Computed values

- V6RhGa (space group Pm-3), Au substituting for Rh, 1 in 4: r2SCAN+rVV10 mean density of states in a window of roughly ±0.4 eV centred on EF 1.077 states/eV per atom